LC-ωPBE-D3(BJ)/SMD//B3LYP-D4 predicts that the aqueous cleavage of the Al-O bond of AlCl2(H2O)-OAl(OH)2(H2O) (a cluster model of Al2O3) by water (3 further explicit waters, in pure water, hydrolysis) (remark: this method missed its lab check; includes the metal's uptake of water; the metal may hold too few waters; forms with a further bridge, which can be much lower, were left out) has a Gibbs energy of the reactant complex relative to the separated reactants (25 °C) of -39.2 kJ/mol, a Gibbs energy of the transition state relative to the separated reactants (Al-O breaks, 25 °C) of 10.9 kJ/mol and a Gibbs energy of the product complex relative to the separated reactants (25 °C) of -23.7 kJ/mol. r2SCAN-D4/SMD//B3LYP-D4 gives the aqueous cleavage of the In-O bond of In(OH)2(H2O)-OSn(OH)3 (a cluster model of an oxide of In, Ga, Zn or Sn, such as IGZO or ITO) by water (3 further explicit waters, in pure water, hydrolysis) (remark: this method missed its lab check; includes the metal's uptake of water; the metal may hold too few waters; forms with a further bridge, which can be much lower, were left out) a Gibbs energy of the reactant complex relative to the separated reactants (25 °C) of -107.7 kJ/mol, a Gibbs energy of the transition state relative to the separated reactants (In-O breaks, 25 °C) of -61.2 kJ/mol and a Gibbs energy of the product complex relative to the separated reactants (25 °C) of -82.8 kJ/mol. LC-ωPBE-D3(BJ)/SMD//B3LYP-D4 gives H3PO4-induced splitting of Sn(OH)3-OSn(OH)3 (SnO2 model cluster) at its Sn–O bond under aqueous conditions (extra explicit waters: 3, etchant: 1 M, path: new group binds to the metal first) (remark: this method missed its lab check; includes the metal's uptake of water; the metal may hold too few waters; forms with a further bridge, which can be much lower, were left out) a Gibbs energy of the reactant complex relative to the separated reactants (25 °C) of -79.3 kJ/mol, a Gibbs energy of the intermediate relative to the separated reactants (with the bond whole and a new group other than water on the metal, 25 °C) of -117.9 kJ/mol, a Gibbs energy of the second transition state relative to the separated reactants (Sn-O breaks, 25 °C) of -72.4 kJ/mol and a Gibbs energy of the product complex relative to the separated reactants (25 °C) of -96.2 kJ/mol. ωB97M-V/SMD//B3LYP-D4 gives the reaction in which water breaks the Si-F bond of aqueous Si(OH)3-F (associative pathway in pure water, 4 extra explicit H2O) (remark: this method missed its lab check) a Gibbs energy of the reactant complex relative to the separated reactants (25 °C) of 9.6 kJ/mol, a Gibbs energy of the first transition state relative to the separated reactants (Si-O forms, 25 °C) of 38.6 kJ/mol, a Gibbs energy of the first intermediate relative to the separated reactants (adduct, 25 °C) of 30.7 kJ/mol, a Gibbs energy of the second intermediate relative to the separated reactants (adduct, 25 °C) of 48.6 kJ/mol, a Gibbs energy of the third transition state relative to the separated reactants (Si-F breaks, 25 °C) of 73.6 kJ/mol and a Gibbs energy of the product complex relative to the separated reactants (25 °C) of 29.8 kJ/mol. ωB97M-V/C-PCM//B3LYP-D4 gives H3PO4-induced splitting of Si(CH3)(OH)2-NHSiH3 (SiCN model cluster) at its Si–N bond with H3O⁺ as co-reactant under aqueous conditions (3 additional explicit water molecules, 1 M preassociated etchant, associative pathway) (remark: this method missed its lab check) a Gibbs energy of the reactant complex relative to the separated reactants (25 °C) of 11.2 kJ/mol, a Gibbs energy of the first transition state relative to the separated reactants (Si-O forms, 25 °C) of 48.3 kJ/mol, a Gibbs energy of the intermediate relative to the separated reactants (adduct, 25 °C) of 13.2 kJ/mol and a Gibbs energy of the product complex relative to the separated reactants (25 °C) of -51.8 kJ/mol. LC-ωPBE-D3(BJ)/SMD//B3LYP-D4 predicts that the aqueous cleavage of the Si-N bond of Si(OPO(OH)2)(OH)2-NHSiH3 (a cluster model of nitride in phosphoric acid) by two HF (3 additional explicit water molecules, 1 M preassociated etchant, associative pathway) (remark: this method missed its lab check) has a Gibbs energy of the reactant complex relative to the separated reactants (25 °C) of -8.7 kJ/mol, a Gibbs energy of the first transition state relative to the separated reactants (Si-F forms, 25 °C) of 27.7 kJ/mol, a Gibbs energy of the first intermediate relative to the separated reactants (adduct, 25 °C) of -2.5 kJ/mol, a Gibbs energy of the second transition state relative to the separated reactants (H transfer, 25 °C) of 1.1 kJ/mol, a Gibbs energy of the second intermediate relative to the separated reactants (adduct, 25 °C) of -44.0 kJ/mol and a Gibbs energy of the third transition state relative to the separated reactants (Si-N breaks, 25 °C) of -18.8 kJ/mol. ωB97M-V/SMD//B3LYP-D4 gives cleavage of the Si–O bond in Si(OSiH3)(CH3)2-OSiH3, a molecular model of low-k organosilicate glass, by the H2F3⁻ ion in water (3 additional explicit water molecules, 1 M etchant, associative mechanism) (remark: this method missed its lab check) a Gibbs energy of the reactant complex relative to the separated reactants (25 °C) of 33.6 kJ/mol, a Gibbs energy of the first transition state relative to the separated reactants (Si-F forms and 2 H transfers, 25 °C) of 67.8 kJ/mol, a Gibbs energy of the intermediate relative to the separated reactants (adduct, 25 °C) of 62.4 kJ/mol, a Gibbs energy of the second transition state relative to the separated reactants (Si-O breaks, 25 °C) of 65.1 kJ/mol and a Gibbs energy of the product complex relative to the separated reactants (25 °C) of 25.6 kJ/mol. PBE0-D3(BJ)/SMD//B3LYP-D4 gives the aqueous oxidation of the Si-H bond of Si(OH)-H on an edge of a ten-atom cage cut from silicon and capped with H, as on a (100) face (a cluster model of silicon) by H2O2 with HCl (3 further explicit waters, etchant at 1 mol/L, its parts already together, multistep oxidation) (remark: this method missed its lab check) a Gibbs energy of the reactant complex relative to the separated reactants (25 °C) of 16.5 kJ/mol, a Gibbs energy of the first transition state relative to the separated reactants (Si-O forms and H transfer, 25 °C) of 50.5 kJ/mol, a Gibbs energy of the first intermediate relative to the separated reactants (adduct, 25 °C) of 44.3 kJ/mol, a Gibbs energy of the second intermediate relative to the separated reactants (adduct, 25 °C) of 51.6 kJ/mol, a Gibbs energy of the third transition state relative to the separated reactants (H-O forms, Si-H breaks, O-O breaks and 2 H transfers, 25 °C) of 100.3 kJ/mol and a Gibbs energy of the product complex relative to the separated reactants (25 °C) of -429.3 kJ/mol.